Computed values

Pb3Ga3Ge2SbO14 in P321, no. 150, 121Sb Mössbauer spectrum
functional: r²SCAN
Sb isomer shift δ (vs. InSb): 8.19 mm/s
Mössbauer quadrupole coupling of antimony: 1.64 mm/s
principal EFG component Vzz at the Sb site: -3.74 ×10²¹ V/m²
(Vxx − Vyy)/Vzz at the Sb site: 0.00

Bi6MgNb3O18 in P1, no. 1
functional: r²SCAN
mh* (10° from a): 1.9 mₑ
hole effective mass mh* at 10° from [010]: 8.8 mₑ

rock salt praseodymium arsenide
functional: r2SCAN+rVV10
11 component of the elastic stiffness tensor in Voigt notation: 183 GPa
12 component of the elastic stiffness tensor in Voigt notation: 21.9 GPa
44 component of the elastic stiffness tensor in Voigt notation: 36.3 GPa

Au2PbP2 in Cmcm, no. 63
functional: r²SCAN
interband part of Im ε(ω) at a photon energy of 0.5 eV: 42
interband part of Im ε(ω) at a photon energy of 0.75 eV: 31
interband part of Im ε(ω) at a photon energy of 1 eV: 27
interband part of Im ε(ω) at a photon energy of 1.25 eV: 21
interband part of Im ε(ω) at a photon energy of 1.5 eV: 14
interband part of Im ε(ω) at a photon energy of 2 eV: 12

LiTlSn2Br6 in R3
functional: HSE
calculated energy band gap: 2.37 eV

Sr3Au2Bi2 in C2/m
functional: r2SCAN+rVV10
remark: metallic, and in good metals electrons carry most of the heat
ratio of bulk to shear moduli (K/G): 2.05
longitudinal wave speed cL: 2.91 km/s
shear sound velocity: 1.58 km/s
mean sound velocity vm: 1.76 km/s
characteristic Debye temperature Θ: 167 K
glass limit of κ_lat: 0.34 W m⁻¹ K⁻¹

Tl2NpPuS4 in P2/m, no. 10
functional: HSE
calculated direct band gap: 1.82 eV

Rb2LaYS4 in P2/m
functional: r2SCAN+rVV10 shifted to the HSE06 gap
energy at which direct absorption first reaches 1 per micrometre: 3.60 eV
calculated E_onset − Eg: 0.29 eV
energy at which direct absorption first reaches 10 per micrometre: 3.86 eV
absorption coefficient at 589 nm from direct transitions: 0.00 per μm
photovoltaic efficiency limit of a 0.5 μm film from direct optical transitions: 0.9 %

RbTcH2Br8 in C2/m, no. 12
functional: r2SCAN+rVV10
magnetic moment at the Tc site: 1.83 μB

Na2Ca3NpS6 in C2/m, no. 12
functional: r2SCAN shifted to the HSE06 gap
energy at which direct absorption first reaches 1 per micrometre: 2.97 eV
calculated E_onset − Eg: 0.14 eV
energy at which direct absorption first reaches 10 per micrometre: 3.62 eV
absorption coefficient at 589 nm from direct transitions: 0.00 per μm
photovoltaic efficiency limit of a 0.5 μm film from direct optical transitions: 3.6 %

gadolinium tungstate in Pba2, no. 32
functional: r²SCAN
net magnetic moment μ: 0.00 Bohr magnetons per atom

Sc4Ni5Zn in P4/mmm
functional: r²SCAN
bare intraband plasma frequency ħω_p: 5.23 eV
minimum principal-axis bare plasma energy ħω_p,min: 4.37 eV
lowest-energy plasmon: 13.12 eV
localized surface plasmon resonance quality factor −ε1/ε2 at 633 nm: 0.14
total solar absorptance of an opaque surface: 41 %
visible light transmittance of a 10 nm film: 41 %